Pca2_1 ZrO$_2$:(Gd,Si) with 12.5% Gd and 6.25% Si on the cation sublattice and 3.12% charge-compensating V_O on the O sublattice, fully relaxed, single Zr$_{26}$Gd$_4$Si$_2$O$_{62}$ SQS / r2SCAN+rVV10 (remark: the polar phase is strongly distorted) / average Z*$_{Born}$(Gd) 4.05 e / average Z*$_{Born}$(Zr) 5.30 e / average Z*$_{Born}$(Si) 3.89 e / average Z*$_{Born}$(O) -2.61 e
B$_2$Co$_2$La (space group I4/mmm, no. 139), r²SCAN geometry / PBEsol + Boltzmann transport with a constant relaxation time (remark: the same calculation in r2SCAN missed its lab check on Hall coefficients for a constant mean free path) / ordinary R$_H$ (B ∥ a, B → 0, 295 K) -0.420 ×10⁻¹⁰ m³/C / low-field ordinary R$_H$ (295 K, H ∥ c) 3.90 ×10⁻¹⁰ m³/C / orientation-averaged normal Hall coefficient at 295 K (low field, negative for n-type conduction) 1.02 ×10⁻¹⁰ m³/C